DFT results

Compound  Symmetry  Theory  N-type doping limit below the conduction-band bottom [eV]  P-type doping limit above the valence-band top [eV]
ordered ZnSn0.5Si0.5N2  Pmn2_1, #31  the study of doping limits (r²SCAN, against HSE06's band edges)  0.18  0.79